{"compound": "Al4As3InN2", "space_group": "I-4m2", "method": "PET-MAD-S 1.6 (machine-learned potential)", "second-order elastic constant C44 [GPa]": 57.35, "Poisson's ratio from the Hill-averaged bulk and shear moduli": 0.287, "theoretical Vickers hardness (H_v, empirical model) [GPa]": 7.094, "longitudinal acoustic velocity (polycrystalline average) [km/s]": 5.952, "polycrystalline transverse sound velocity [km/s]": 3.253, "θ_D^el [K]": 413.8}
{"compound": "HfTiVSe6", "space_group": "Cm", "system": "-3% uniaxial strain along [010]", "method": "r²SCAN+D3(BJ)", "distance from Hf to its farthest first-shell neighbor [Å]": 2.667, "avg. transverse strain ε_T [%]": 0.833}
{"compound": "LiBaH3", "space_group": "Pm-3m", "method": "LDA (VWN)", "computed band gap E_g [eV]": 2.07}
{"compound": "AsGePSnZn", "space_group": "P1", "system": "(001) in-plane biaxial strain of -2%", "method": "DFT-PBEsol", "atomic volume [Å³/atom]": 20.9}